Calculated properties

In$_{4}$Al$_{2}$NSb$_{5}$ (Pm, monoclinic) by MACE-MPA-0 (machine-learned potential) (remark: without LO-TO splitting) → top zone-centre optical mode 430 cm⁻¹
Zr-Ti-Bi compound Zr$_{2}$TiBi (Cmcm, orthorhombic) by PET-MAD-S 1.6 (machine-learned potential) (remark: doubtful: it relaxed to a cell whose proportions differ from the given one's by over 8%; without LO-TO splitting) → top zone-centre optical mode 209 cm⁻¹
Ba2IrHgN (P4/mmm) by HSE06 (remark: without LO-TO splitting) → top zone-centre optical mode 788 cm⁻¹
Ti-Nb-Co compound Ti$_{3}$NbCo$_{4}$ (R$\bar{3}$m, rhombohedral) by PET-OMat-S (machine-learned potential) (remark: without LO-TO splitting) → top zone-centre optical mode 290 cm⁻¹
ZrMoSi (P-62m) by PET-OMat-S (machine-learned potential) (remark: without LO-TO splitting) → top zone-centre optical mode 397 cm⁻¹
Co-Ni-Fe compound Co$_{5}$Ni$_{3}$Fe$_{2}$ (Amm2, orthorhombic) by SevenNet-0 (machine-learned potential) (remark: without LO-TO splitting) → top zone-centre optical mode 305 cm⁻¹
LiRa2ReO6 (Fm-3m) by PBEsol (remark: without LO-TO splitting) → top zone-centre optical mode 782 cm⁻¹
Zn$_{7}$S$_{3}$SeTe$_{3}$ (R3m, rhombohedral) by SevenNet-0 (machine-learned potential) (remark: without LO-TO splitting) → top zone-centre optical mode 226 cm⁻¹
Be$_{2}$Cd$_{3}$SSe$_{4}$ (I$\bar{4}$m2, tetragonal) by r2SCAN (remark: without LO-TO splitting) → top zone-centre optical mode 508 cm⁻¹
Co-Ag compound CoAg$_{3}$ (Pm$\bar{3}$m, cubic) by PBEsol (remark: without LO-TO splitting) → top zone-centre optical mode 197 cm⁻¹
Sc-Co-Pb compound Sc$_{5}$Co$_{4}$Pb (P4/mmm, tetragonal) by r2SCAN (remark: doubtful; without LO-TO splitting) → top zone-centre optical mode 302 cm⁻¹
Ti-Co-Al compound Ti$_{2}$Co$_{3}$Al$_{3}$ (P4mm, tetragonal) by EAM (force field) (remark: without LO-TO splitting) → top zone-centre optical mode 320 cm⁻¹
CsTlPdSe$_{2}$ (cesium thallium palladium selenide) (Imm2, orthorhombic) by PBEsol (remark: without LO-TO splitting) → top zone-centre optical mode 239 cm⁻¹
CaYPTe (R3m, rhombohedral) by r2SCAN (remark: without LO-TO splitting) → top zone-centre optical mode 255 cm⁻¹
AgAuSnO2 (C2/c) by PBEsol (remark: without LO-TO splitting) → top zone-centre optical mode 540 cm⁻¹
SnAs$_{2}$Se$_{2}$Te$_{2}$ (I$\bar{4}$m2, tetragonal) by PET-OMat-S (machine-learned potential) (remark: without LO-TO splitting) → top zone-centre optical mode 152 cm⁻¹
CsNaLiSb (P21/m) by PET-MAD-S 1.6+D3(BJ) (machine-learned potential) (remark: without LO-TO splitting) → top zone-centre optical mode 496 cm⁻¹
Mo-Rh-Cu compound Mo$_{3}$Rh$_{2}$Cu$_{3}$ (R32, rhombohedral) by MACE-MPA-0 (machine-learned potential) (remark: without LO-TO splitting) → top zone-centre optical mode 282 cm⁻¹
MnFe2Al3 (P4/mmm) by PBEsol (remark: without LO-TO splitting) → top zone-centre optical mode 355 cm⁻¹
Sc-Au-Al compound Sc$_{3}$Au$_{2}$Al$_{4}$ (C2/m, monoclinic) by SevenNet-0 (machine-learned potential) (remark: without LO-TO splitting) → top zone-centre optical mode 317 cm⁻¹
RbScTe2 (R-3m) by PBEsol (remark: without LO-TO splitting) → top zone-centre optical mode 234 cm⁻¹
CSe$_{2}$ (P4$_{2}$/mnm, tetragonal), at 2 GPa by HSE06+D3 (remark: without LO-TO splitting) → top zone-centre optical mode 1312 cm⁻¹
PtGe3SSe3 (Cm) by PET-OMat-S (machine-learned potential) (remark: without LO-TO splitting) → top zone-centre optical mode 248 cm⁻¹
Zr$_{4}$N$_{2}$O$_{5}$ (I4cm, tetragonal) by HISS (remark: without LO-TO splitting) → top zone-centre optical mode 801 cm⁻¹